When V$_{O}$-V$_{Zr}$ in hafnium zirconate (HfZrO$_4$) (Pc) (on the O site with 2 Hf + 1 Zr neighbours at a mean 2.11 Å, net spin 0 μB at charge +2 and 1 μB at charge +1, in a metastable form at charge +2) is calculated with HISS (remark: a lower electronic state was found; the host also self-traps holes; such values missed their lab check), the optical ionization energy (vertical) for hole detrapping from charge +2 is 2.39 eV.
When the Se$_{O}$ defect in monoclinic zirconium(IV) oxide (P2$_1$/c) (on the O site with 3 Zr neighbours at a mean 2.09 Å, net spin 0 μB at charge 0 and 1 μB at charge -1) is calculated with r2SCAN (remark: one charge would lose its carrier to a band; such energies were too low in their lab check), the optical ionization energy (vertical) for electron detrapping from charge -1 is 0.53 eV.
When the Rh$_{i}$ defect in gallium monoarsenide (GaAs) (net spin 1 μB at charge 0 and 0 μB at charge -1) is calculated with HSE06 (remark: such energies were too low in their lab check), the optical ionization energy (vertical) for electron detrapping from charge -1 is 0.70 eV and the vertical luminescence energy for valence-band hole capture, initial defect charge -1 is 0.65 eV.
When the O$_{N}$ defect in sinoite (disilicon dinitride oxide) (net spin 0 μB at charge +1 and 1 μB at charge 0) is calculated with HISS (remark: one charge is never the lowest (negative U); such values missed their lab check), the optical ionization energy (vertical) for electron detrapping from charge 0 is 5.34 eV and the vertical luminescence energy for valence-band hole capture, initial defect charge 0 is 2.09 eV.
When C$_{O}$-H$_{i}$ in bixbyite diindium trioxide (net spin 1 μB at charge +2 and 0 μB at charge +1) is calculated with DD-r²SCAN (remark: it has rearranged away from the named sites; one charge is never the lowest (negative U); a lower electronic state was found; such values missed their lab check), the optical ionization energy (vertical) for electron detrapping from charge +1 is 1.90 eV.
We ran r2SCAN on the Ni$_{Y}$ defect in cubic yttrium sesquioxide (on the Y site with 6 O neighbours at a mean 2.28 Å, net spin 0 μB at charge +1 and 1 μB at charge 0) (remark: a lower electronic state was found; the host also self-traps holes; such energies were too low in their lab check) and found that its optical ionization energy (vertical) for hole detrapping from charge +1 is 2.15 eV.
When W$_{In}$-Zn$_{Ga}$ in monoclinic indium gallium zinc oxide (InGaZnO$_4$) (P2/m) (with its cations ordered, on the In site with 6 O neighbours at a mean 2.19 Å, net spin 0 μB at charge +2 and 1 μB at charge +1) is calculated with HISS (remark: such values missed their lab check), the optical ionization energy (vertical) for electron detrapping from charge +1 is 2.53 eV and the vertical luminescence energy for valence-band hole capture, initial defect charge +1 is 1.51 eV.
When Nb$_{Hf}$-H$_{i}$ in monoclinic hafnium(IV) oxide (P2$_1$/c) (net spin 1 μB at charge -1 and 2 μB at charge -2, in a metastable form at charge -1) is calculated with r2SCAN (remark: the pair isn't bound at some charges; such energies were too low in their lab check), the optical ionization energy (vertical) for electron detrapping from charge -2 is 1.50 eV.